{"formula": "Zr3Ga9H", "sg": "Cm, no. 8", "xc": "r²SCAN", "net magnetic moment μ [μ_B/atom]": 0.0}